Simulation summary

La2Ni2Al (space group C2/c)
functional: DFT-r2SCAN
absorptive part of the interband relative permittivity at 0.5 eV: 79
absorptive part of the interband relative permittivity at 0.75 eV: 53
absorptive part of the interband relative permittivity at 1 eV: 47
absorptive part of the interband relative permittivity at 1.25 eV: 38
absorptive part of the interband relative permittivity at 1.5 eV: 31
absorptive part of the interband relative permittivity at 2 eV: 21

B8 Ge2 Y5 (space group P4/mbm, tetragonal)
functional: DFT-r2SCAN
absorptive part of the interband relative permittivity at 0.5 eV: 36
absorptive part of the interband relative permittivity at 0.75 eV: 28
absorptive part of the interband relative permittivity at 1 eV: 21
absorptive part of the interband relative permittivity at 1.25 eV: 18
absorptive part of the interband relative permittivity at 1.5 eV: 17
absorptive part of the interband relative permittivity at 2 eV: 14